DFT results

Crystal & Symmetry & System & Functional & Remark & Result \\
\hline
monoclinic K2Ag8MnAl5F28 & P2/m & (0 1 0)-oriented surface & the study of adsorption in HSE06+D4 (starting from r2SCAN+rVV10's structures) & on one of two sides that nearly tie & ΔE_ads(CO) at the HSE06-D4 level -0.87 eV \\
Hg10TcSiSe4S8 & P1 & - & r2SCAN+rVV10 & - & compression modulus 27 GPa \\